crystal & case & method & remark & energy to desorb the etch product [eV] \\
\hline
fluorinated monoclinic ZrO2(-111), with 18.0 F per nm² & reaction Zr(HCOO)3* + F* → Zr vacancy + ZrF(HCOO)3(g) at a top Zr atom (originally bonded to 6 F; already out on the surface, 6.4 Å from its lattice site), in a rebuilt form of the surface, 1.33 nm² cell & ωB97M-V//r²SCAN+rVV10 & not checked against measurements; includes a rearrangement of the surface; the surface has many rebuilt forms, and lower ones may exist; the surface is metastable, as it has a lower form & 3.95 \\